{"formula": "RuO4 adsorbed on bare Cu(111)", "case": "coverage 1.14 per nm², intact", "xc": "rev-vdW-DF2", "shortest Ru(adsorbate)-Cu(surface) bond length [Å]": 2.68}